| Formula | Symmetry | Method | Result | lab value |
|---|---|---|---|---|
| Ti2O2N | Pnma | PBE | volumetric mass density 5.10 g/cm3; energy above the convex hull of competing phases 194 meV atom⁻¹; E_coh 6.74 eV/atom; DOS at E_F 0.38 per eV per atom | - |
| FeO(OH) (iron(III) oxide-hydroxide) | Pca2₁, #29 | r2SCAN+rVV10 | volumetric mass density 4.72 g/cm3; energy above the convex hull of competing phases 99 meV atom⁻¹; E_coh 4.62 eV/atom | FeO(OH) (goethite (α), Pnma): density = 4.3 g/cm³ |